PBE gives Zr2Fe3Ga (space group P63/mmc) a ΔHf of -0.4 eV/atom.
r2SCAN predicts that cubic NiCoFe2 (space group #225) (under 6 GPa) has a magnetic moment per atom of 2.1 μB per atom.
GW (G0W0 from PBE) gives monoclinic Al2In2S3Se (space group #6) ((010) plane strained biaxially by +0.75%) a theoretical band gap of 2.1 eV.
PBEsol predicts that trigonal Al10WTa (space group #149) (remark: doubtful) has a mean density of states in a window of roughly ±0.4 eV centred on EF of 0.294 states/eV per atom.
HSE06 gives tetragonal NiSnPF (space group #123) (under 12 GPa) a theoretical band gap of 0.0 eV.
PBE predicts that ZnSiN2 (space group R3m) (+1.6% biaxial strain in the (0001) plane) has an a-axis lattice constant of 3.138 Å, a unit cell dimension c of 15.55 Å, a calculated density of 4.561 g/cc, a mean NN distance of 1.805 Å, a d_min(N–first shell) of 1.669 Å and a maximum distance from N to its first-shell neighbors of 2.131 Å.
LDA gives Ge3SiO8 (space group C2) (-1% biaxial strain in the (001) plane) a directional harmonic mean hole mass ⟨1/mh*⟩⁻¹ of 2.361 m0, an E_strained − E_unstrained of 0.653 meV atom⁻¹ and an average in-plane stress (tensile positive) of -0.423 GPa.
RPBE predicts that hexagonal HgLiNa (space group #187) (lattice fixed to that of NaAuHg) has a mean density of states in a window of roughly ±0.2 eV centred on EF of 0.492 states/eV per atom, an avg. Fermi velocity vF of 7.355 10⁵ m/s, a shear modulus (VRH average) of 9.01 GPa, an E_Hill of 23.76 GPa, a single-crystal elastic constant C11 of 46.20 GPa and a single-crystal elastic constant C12 of 20.69 GPa.
PBEsol predicts that tetragonal VZrN2 (space group #123) (under 2.5 GPa) has a mean density of states in a window of roughly ±0.2 eV centred on EF of 0.728 states/eV per atom, an electron spin polarization in an energy window around EF of 32.57 % and a maximum spin magnetic moment on a single atom of 0.716 μ_B.
LDA gives hexagonal cadmium(II) telluride (space group #186) an a-axis lattice constant of 4.534 Å, a unit cell dimension c of 7.444 Å, a calculated density of 6.014 g/cc and a mean NN distance of 2.781 Å. As measured, it has a = 4.572 Å (wurtzite) and a density of 5.9 g/cm³ (wurtzite, 300 K).
rSCAN gives BaSrZrTiO6 (space group Pmm2) (+4.5% biaxial strain in the (001) plane) a directional harmonic mean hole mass ⟨1/mh*⟩⁻¹ of 1.494 m0.
PBE predicts that cubic SnSiO4 (space group #216) (remark: without LO-TO splitting) has a highest optical phonon frequency at Γ of 1061 cm^-1.